Q: What does r2SCAN+rVV10 give for a free-standing (011) slab of polar orthorhombic (Pca21) Hf0.5Zr0.5O2 with 8 cation layers (P ∥ c, alternating Hf/Zr planes, 1×2 cell, 1 OH⁻ (+ face) and 1 H⁺ (− face) adsorbed per 75 Å²) (remark: not checked against measurements; includes the effect of the field from its faces' net charge)?
A: The half the slab's total excess 2D stress along the 5.25 Å lattice vector (tensile positive) is -0.65 N/m, the half the slab's total excess 2D stress perpendicular to the 5.25 Å lattice vector (tensile positive) is 2.83 N/m and the absolute excess shear stress per surface along the 5.25 Å lattice vector is 0.98 N/m.